cubic Mo4MnGaSe8 [F-43m] by PBEsol+DMFT => largest long-lived d-shell local moment in the paramagnetic state 3.295 μ_B, largest instantaneous d-shell magnetic moment 3.456 μ_B
orthorhombic Fe3Co2PtNi2 [Fmmm] by PBEsol+DMFT => largest long-lived d-shell local moment in the paramagnetic state 2.331 μ_B, largest instantaneous d-shell magnetic moment 2.637 μ_B
cubic MoFe4Au [F-43m], -2% biaxial strain in the (001) plane by PBEsol+DMFT => largest long-lived d-shell local moment in the paramagnetic state 1.088 μ_B, largest instantaneous d-shell magnetic moment 2.035 μ_B, mass enhancement factor 2.586
tetragonal GdCoPb5 [P4/mmm], +2% biaxial strain in the (001) plane, other dimensions held by PBEsol+DMFT => largest long-lived d-shell local moment in the paramagnetic state 0.522 μ_B, largest instantaneous d-shell magnetic moment 1.512 μ_B, mass enhancement factor 1.496
tetragonal Nb2MoPt [P4/mmm] by PBEsol+DMFT => largest long-lived d-shell local moment in the paramagnetic state 0.116 μ_B, largest instantaneous d-shell magnetic moment 1.732 μ_B, mass enhancement factor 1.090
tetragonal FeSi2 by PBEsol+DMFT => largest long-lived d-shell local moment in the paramagnetic state 0.171 μ_B, largest instantaneous d-shell magnetic moment 1.571 μ_B, mass enhancement factor 1.341
AlB2-type MnB2 by PBEsol+DMFT (remark: not the ground state) => largest long-lived d-shell local moment in the paramagnetic state 1.870 μ_B, largest instantaneous d-shell magnetic moment 2.539 μ_B
rhombohedral Rb3NbSeTe3 [R3m] by PBEsol+DMFT => largest long-lived d-shell local moment in the paramagnetic state 0.046 μ_B, largest instantaneous d-shell magnetic moment 1.695 μ_B
HgMn3S2Te2 [Cm], on the lattice of HgZn3S2Te2 by PBEsol+DMFT => largest long-lived d-shell local moment in the paramagnetic state 4.410 μ_B, largest instantaneous d-shell magnetic moment 4.463 μ_B
tetragonal Ti4WCu3 [P4/mmm] by PBEsol+DMFT => largest long-lived d-shell local moment in the paramagnetic state 0.620 μ_B, largest instantaneous d-shell magnetic moment 1.753 μ_B, mass enhancement factor 1.441
bcc Nb by PBEsol+DMFT => largest long-lived d-shell local moment in the paramagnetic state 0.132 μ_B, largest instantaneous d-shell magnetic moment 1.744 μ_B, mass enhancement factor 1.121
Mn2AlInN [P4/mmm], on the lattice of Mn2FeInN by PBEsol+DMFT => largest long-lived d-shell local moment in the paramagnetic state 1.633 μ_B, largest instantaneous d-shell magnetic moment 2.446 μ_B, mass enhancement factor 3.427
monoclinic CoCuInSb [P2/m] by PBEsol+DMFT => largest long-lived d-shell local moment in the paramagnetic state 0.243 μ_B, largest instantaneous d-shell magnetic moment 1.417 μ_B, mass enhancement factor 1.332
orthorhombic AuCo2Sn2 [Pmma] by PBEsol+DMFT => largest long-lived d-shell local moment in the paramagnetic state 0.308 μ_B, largest instantaneous d-shell magnetic moment 1.413 μ_B, mass enhancement factor 1.528
Ti4Si2CN [P-3m1] by PBEsol+DMFT => largest long-lived d-shell local moment in the paramagnetic state 0.075 μ_B, largest instantaneous d-shell magnetic moment 1.567 μ_B, mass enhancement factor 1.136
tetragonal Fe2CoAlC [P4/mmm], at 3 GPa by PBEsol+DMFT => largest long-lived d-shell local moment in the paramagnetic state 0.624 μ_B, largest instantaneous d-shell magnetic moment 1.802 μ_B, mass enhancement factor 1.857